Computed values

fcc Ir in Fm-3m, Zn migration by the vacancy mechanism, path: the lowest for long-range travel, on Ir's site, paired with a vacancy of Ir | GGA-PBEsol (remark: a rival form or path lies close; this method missed its lab check) | migration barrier at a hydrostatic volumetric strain of -1.5%: 2.620 eV | migration barrier at a hydrostatic volumetric strain of +1.5%: 2.470 eV | minimum hopping barrier among orientations at ε_biaxial = -2% in the (111) plane: 2.592 eV | minimum hopping barrier among orientations at ε_biaxial = +2% in the (111) plane: 2.268 eV | lowest migration barrier over all orientations with uniaxial stress along [100] giving -1% strain: 2.500 eV | lowest migration barrier over all orientations with uniaxial stress along [100] giving +1% strain: 2.409 eV
α-alumina in R-3c, Br hopping between interstitial positions, path: the lowest for long-range travel, charge +1 | r²SCAN (remark: a rival form or path lies close; not checked against measurements) | migration barrier at a hydrostatic volumetric strain of -1.5%: 1.508 eV | migration barrier at a hydrostatic volumetric strain of +1.5%: 1.558 eV | Em at -2% biaxial (001) in-plane strain: 1.028 eV | lowest migration barrier over all orientations with uniaxial stress along [100] giving -1% strain: 1.376 eV | lowest migration barrier over all orientations with uniaxial stress along [100] giving +1% strain: 1.597 eV
indium phosphide, H hopping between interstitial positions, path: the lowest for long-range travel, charge +1 | r²SCAN (remark: this method missed its lab check) | migration barrier at a hydrostatic volumetric strain of -1.5%: 0.854 eV | migration barrier at a hydrostatic volumetric strain of +1.5%: 0.973 eV | minimum hopping barrier among orientations at ε_biaxial = +2% in the (001) plane: 0.951 eV | lowest migration barrier over all orientations with uniaxial stress along [110] giving -1% strain: 0.846 eV | lowest migration barrier over all orientations with uniaxial stress along [110] giving +1% strain: 0.931 eV
anatase titanium dioxide in I41/amd, Ga hopping between interstitial positions, path: the lowest for long-range travel, charge +3 | r²SCAN (remark: not checked against measurements) | migration barrier at a hydrostatic volumetric strain of -1.5%: 0.879 eV | migration barrier at a hydrostatic volumetric strain of +1.5%: 0.877 eV | Em at -2% biaxial (001) in-plane strain: 0.835 eV | Em at +2% biaxial (001) in-plane strain: 0.985 eV | lowest migration barrier over all orientations with uniaxial stress along [100] giving -1% strain: 0.821 eV | lowest migration barrier over all orientations with uniaxial stress along [100] giving +1% strain: 0.857 eV
C54 titanium disilicide in Fddd, Ru–vacancy pair moving on the Ti sublattice, path: the lowest for long-range travel along one line | GGA-PBEsol (remark: a rival form or path lies close; not checked against measurements) | migration barrier at a hydrostatic volumetric strain of -1.5%: 4.386 eV | migration barrier at a hydrostatic volumetric strain of +1.5%: 4.143 eV | Em at -2% biaxial (001) in-plane strain: 4.467 eV | Em at +2% biaxial (001) in-plane strain: 3.968 eV | hopping barrier at ε = -1% under uniaxial stress σ ∥ [100]: 4.320 eV | hopping barrier at ε = +1% under uniaxial stress σ ∥ [100]: 4.198 eV
quartz (silica) in P3221, Cr hopping between interstitial positions, path: the lowest for long-range travel along one line, charge 0 | r²SCAN (remark: a rival form or path lies close; the supercell may bias an open shell's anisotropy; not checked against measurements) | migration barrier at a hydrostatic volumetric strain of -1.5%: 0.878 eV | migration barrier at a hydrostatic volumetric strain of +1.5%: 0.959 eV | Em at -2% biaxial (001) in-plane strain: 0.968 eV | Em at +2% biaxial (001) in-plane strain: 0.882 eV | lowest migration barrier over all orientations with uniaxial stress along [100] giving -1% strain: 0.924 eV | lowest migration barrier over all orientations with uniaxial stress along [100] giving +1% strain: 0.920 eV
Nb in Im-3m, Ga migration by the vacancy mechanism, path: the lowest for long-range travel, on Nb's site, paired with a vacancy of Nb | GGA-PBEsol (remark: this method makes the host too soft in shear; an unconfirmed saddle; this method missed its lab check) | migration barrier at a hydrostatic volumetric strain of -1.5%: 0.628 eV | migration barrier at a hydrostatic volumetric strain of +1.5%: 0.565 eV | minimum hopping barrier among orientations at ε_biaxial = -2% in the (110) plane: 0.583 eV | minimum hopping barrier among orientations at ε_biaxial = +2% in the (110) plane: 0.575 eV | lowest migration barrier over all orientations with uniaxial stress along [100] giving -1% strain: 0.612 eV | lowest migration barrier over all orientations with uniaxial stress along [100] giving +1% strain: 0.612 eV
zinc-blende SiGe in F-43m, Ar hopping between interstitial positions, an ordered alloy, path: the lowest for long-range travel, charge 0 | r²SCAN (remark: not checked against measurements) | migration barrier at a hydrostatic volumetric strain of -1.5%: 1.382 eV | migration barrier at a hydrostatic volumetric strain of +1.5%: 1.356 eV | minimum hopping barrier among orientations at ε_biaxial = -2% in the (001) plane: 1.380 eV | minimum hopping barrier among orientations at ε_biaxial = +2% in the (001) plane: 1.335 eV | lowest migration barrier over all orientations with uniaxial stress along [110] giving -1% strain: 1.301 eV | lowest migration barrier over all orientations with uniaxial stress along [110] giving +1% strain: 1.290 eV